First-principles data

HSE06 predicts that K2LiAlH6 [Fm-3m] has an electron effective mass of 0.46 m₀.
HSE06+D3 gives C9H11ClN2O [#2] (at 0.5 GPa) (remark: doubtful) an electron effective mass of 4.74 m₀.
TASK gives Li3PSSe3 [#8] an electron effective mass of 1.20 m₀.
mBJ gives InAg3P2O8 [#12] (+3% biaxial strain in the (001) plane) an electron effective mass of 0.48 m₀.
PBEsol gives low cristobalite (silicon(IV) oxide) (+3% shear strain between [001] and [110]) an electron effective mass of 0.54 m₀. When SiO2 (amorphous) is measured, the electron mass is 0.5 m_e (film, tunnelling effective mass, thermally grown thin oxide, Fowler-Nordheim tunnelling).
r²SCAN+D3(BJ) predicts that SiCl3 [#148] (-0.8% biaxial strain in the (0001) plane) has an electron effective mass of 1.41 m₀.
PBEsol+D3(BJ) gives C22H15Br2O6P [#1] (remark: doubtful) an electron effective mass of 4.81 m₀.
HSE06+D3(BJ) predicts that C14H8O2 [#14] (remark: doubtful) has an electron effective mass of 2.57 m₀.